At the DFT-HSE06 level, neutral Mg on the Ga site (Mg_{Ga}) in MgGa₁₂ [Im3̄, cubic] (Mg-rich environment, 26 atoms per supercell) (remark: doubtful: it includes the strain energy of another functional's geometry) shows a defect formation enthalpy ΔH_f of -0.10 eV. At the DFT-r2SCAN level, a substitutional Se impurity at the As site (Se_{As}) in KLi₂As [R3̄m, rhombohedral] (substituted fraction x = 1/16) (remark: doubtful) shows a ΔE_sub of -0.53 eV. According to DFT-r2SCAN, Pb substituting for Zr (14-fold site) in Zr3AlN [Cmcm] (8.33% Pb) has an electronic density of states near the Fermi level (within about 0.4 eV) of 0.528 states/eV per atom. According to GAM, a (100) slab of MgNiSn₂ [Cmmm, orthorhombic] (slab thickness = 4.6 Å) has a vacuum work function of 3.95 eV. At the r2SCAN+rVV10 level, Pb substituting for Sn (site 1 of 2) in Sn2GeSi11 [Cm] (1 in 6) shows a ΔE_sub of 0.78 eV. According to PET-MAD-S 1.6+D3(BJ) (machine-learned potential), a (100) slab of HgTl₄S₂ [P1̄, triclinic] (slab thickness = 3.9 Å) has a γ_surf of 0.29 J m⁻². According to MACE-MPA-0 (machine-learned potential), a substitutional Pt impurity at the Cr site (Pt_{Cr}) (6-fold site) in C14 Laves phase TiCr₂ (substituted fraction x = 1/24) has a ΔE_sub of -1.40 eV. At the DFT-HSE06 level, a (100) slab of PdTl₂Br₂Cl₄ [I4/mmm, tetragonal] (slab thickness = 10.4 Å) shows an EA of 5.93 eV.